DFT results

In₂AlPdRh₂Zr₃ (space group Amm2), -2% equibiaxial strain in (001) by DFT (r2SCAN) → mean density of states in a window of roughly ±0.2 eV centred on EF 0.459 states/eV per atom, average in-plane stress (tensile positive) -4.171 GPa
Ru₂FeCrTa₂ (space group C2/m) by WC → mean density of states in a window of roughly ±0.2 eV centred on EF 1.057 states/eV per atom, DOS spin polarization near EF -15.66 %, maximum local spin moment 1.799 μB
GaMn₂Ti (space group Fm3̄m), keeping the TiRu₂Ga lattice by DFT (r2SCAN) (remark: doubtful) → mean density of states in a window of roughly ±0.2 eV centred on EF 0.718 states/eV per atom, ⟨vF⟩ 4.100 10⁵ m/s, DOS spin polarization near EF -24.99 %, Voigt–Reuss–Hill shear modulus 60.06 GPa, VRH-averaged elastic modulus E 147.6 GPa, elastic tensor component C11 130.0 GPa
Pt₆CrY (space group P4/mmm) by DFT (r2SCAN) → mean density of states in a window of roughly ±0.2 eV centred on EF 1.076 states/eV per atom, DOS spin polarization near EF 40.20 %, maximum local spin moment 3.292 μB, element-resolved orbital moment for the most magnetic element 0.095 μB
Nb₂WS₃Se₃ (space group P3m1) by r2SCAN+SOC → mean density of states in a window of roughly ±0.2 eV centred on EF 0.532 states/eV per atom
Ga₂InBSb₄ (space group R3m) by LAK → mean density of states in a window of roughly ±0.2 eV centred on EF 0.055 states/eV per atom
Ru₆AgCo (space group P2/m) by DFT-PBEsol → mean density of states in a window of roughly ±0.2 eV centred on EF 1.077 states/eV per atom, DOS spin polarization near EF -16.73 %, maximum local spin moment 1.479 μB
ordered Y₂AgIn₀.₅Ga₀.₅ (space group R3̄m) by SCAN → mean density of states in a window of roughly ±0.2 eV centred on EF 0.596 states/eV per atom
Pd4NiAgSn2 (space group Pmmm) by HISS → mean density of states in a window of roughly ±0.2 eV centred on EF 0.307 states/eV per atom
Np2Rh2Sn (space group P4/mbm), +3% uniaxial strain along [001], other dimensions held by rVV10 → mean density of states in a window of roughly ±0.2 eV centred on EF 1.857 states/eV per atom, DOS spin polarization near EF 70.09 %, maximum local spin moment 3.144 μB
Hg₂MgS₃ (space group P3̄m1) by LAK (remark: doubtful: the average over energy may be far from the value at the Fermi level itself, and can even change the other way) → mean density of states in a window of roughly ±0.2 eV centred on EF 0.208 states/eV per atom
L12 Pt3Sn (space group Pm-3m), +2% uniaxial strain along [111], other dimensions held by revTPSS → mean density of states in a window of roughly ±0.2 eV centred on EF 0.311 states/eV per atom, ⟨vF⟩ 3.035 10⁵ m/s, strain energy per atom 6.589 meV atom⁻¹, uniaxial stress (+ tensile, − compressive) 6.429 GPa
MoPt3 (space group Pmmn) by DFT (LDA) → mean density of states in a window of roughly ±0.2 eV centred on EF 0.727 states/eV per atom
FeV₃ (space group Pm3̄n) by hybrid DFT (HSE06) → mean density of states in a window of roughly ±0.2 eV centred on EF 0.552 states/eV per atom, Voigt–Reuss–Hill shear modulus 79.63 GPa, VRH-averaged elastic modulus E 216.0 GPa, elastic tensor component C11 453.9 GPa, elastic tensor component C12 149.3 GPa, elastic tensor component C44 49.98 GPa
Mg4Sc5Ni (space group P4/mmm), -1% uniaxial strain along [001] by OFR2 → mean density of states in a window of roughly ±0.2 eV centred on EF 0.938 states/eV per atom
Au₆CrHf (space group P4/mmm) by WC (remark: not the ground state) → mean density of states in a window of roughly ±0.2 eV centred on EF 0.617 states/eV per atom, DOS spin polarization near EF 2.32 %, maximum local spin moment 3.805 μB
MoTi₃Si₂ (space group P3̄m1) by MS-PBEl → mean density of states in a window of roughly ±0.2 eV centred on EF 0.656 states/eV per atom
Ir₃Ru₃V₂ (space group R3̄m) by PBEsol+SOC → mean density of states in a window of roughly ±0.2 eV centred on EF 0.786 states/eV per atom
Co₃NiGe₃Si (space group R3), -2.4% equibiaxial strain in (101̄0) by optB88-vdW → mean density of states in a window of roughly ±0.2 eV centred on EF 0.417 states/eV per atom
Au₅Cr₃ (space group Cmmm), P = 4 GPa by hybrid DFT (HSE06) (remark: not the ground state) → mean density of states in a window of roughly ±0.2 eV centred on EF 0.274 states/eV per atom, DOS spin polarization near EF -4.01 %, maximum local spin moment 4.152 μB
GaW₃Ta₂ (space group Cmmm) by DFT-PBEsol → mean density of states in a window of roughly ±0.2 eV centred on EF 0.630 states/eV per atom
Ta5Mn4Co (space group P4/mmm) by OFR2 → mean density of states in a window of roughly ±0.2 eV centred on EF 0.315 states/eV per atom, DOS spin polarization near EF 30.54 %, maximum local spin moment 1.397 μB
CuAu₂SbO₄ (space group P1) by DFT (r2SCAN) → mean density of states in a window of roughly ±0.2 eV centred on EF 0.279 states/eV per atom
Mg₃Ru₂Ti₃ (space group P6̄2m) by optPBE-vdW → mean density of states in a window of roughly ±0.2 eV centred on EF 0.909 states/eV per atom